Calculated properties

According to DFT (r2SCAN), an O atom (bonded to 1 In and 2 Ga; 3.30 Å from the defect) at interstitial H (charge +1; as a hydroxyl; nearest metals In at 2.5 Å, In at 2.7 Å, In at 2.7 Å, In at 2.8 Å and In at 2.9 Å) in amorphous In-Ga mixed oxide with a molar In-to-Ga ratio of 2:1 (remark: not checked against measurements; a learned potential made the glass; without the cell's charged background, about 0.2 eV higher per unit of positive charge; with the core hole its sign may differ) has an O 1s BE shift (initial state only) vs. mean O BE of the defect-free film of 0.46 eV and an O 1s binding energy shift in the initial-state approximation, relative to the same atom without the defect of 0.10 eV.
At the DFT (PBEsol) level, the band of the symmetric Ge-H stretch of GeH2 bonded to two Ge (one mode per cell) at the reacting site after the step Ge2H6(g) → Ge2H5* + H* (at the two atoms of one dimer (bare Ge and bare Ge)) on (001) face of silicon (2×1 structure, rest of the surface covered with H) (lateral cell size 2.4 nm²) (remark: the product may have lower forms) shows an average bond length for the stretching mode of 1.540 angstrom.
According to DFT (r2SCAN), H interstitial in amorphous Sn-Zn-O (Sn:Zn = 2:1) (Sn–H–Zn bridge in charge state -1, Sn–H 1.74 Å, H–Zn 2.03 Å, min. H···O separation 2.40 Å) (remark: a learned potential made the glass; this method's wavenumbers just missed their lab check) has a highest H vibrational frequency in the harmonic approximation of 1764 cm^-1 and a H Bader charge of -0.40 e.
At the hybrid DFT (HSE06) level, V_O near the orthorhombic HfO2(100)/amorphous Al2O3 interface (z = 5.1 Å into a-Al2O3 (z = 0 at interface 2), bonding neighbors: 3 Al) (remark: one site in one model; a lower structure may be missing; this method missed its lab check) shows a disproportionation energy U_eff for 2 D^q → D^(q+1) + D^(q−1), q = +1 of -0.17 eV.